Formula	Space group	System	Functional	Result
FeIrMn2	Fm-3m	+1% uniaxial strain along [001]	PBE	ρ 11.65 g cm⁻³; average nearest-neighbor distance ⟨d_NN⟩ 2.549 angstrom; minimum first-shell distance around Mn 2.549 angstrom; largest Mn–ligand distance in the first coordination shell 2.549 angstrom; average transverse strain -0.424 %
tin platinum sulfide (SnPtS4)	P2/m	-0.5% biaxial strain in the (100) plane	LDA	calculated E_g (direct) 1.035 eV
VNbO2Se2	Cmmm	-	PBEsol	volume per atom 15 Å³/atom
ordered Ga0.875Al0.125P0.375As0.625	Cm	+0.8% biaxial strain in the (001) plane	PBE	calculated energy gap 0.9 eV